Calculated properties

1. V3Cr3Mn2 (Pmmm, orthorhombic): r2SCAN with spin–orbit coupling Mn orbital moment for magnetization along the b axis 0.011 Bohr magnetons, orbital moment of Mn for c-axis magnetisation 0.010 Bohr magnetons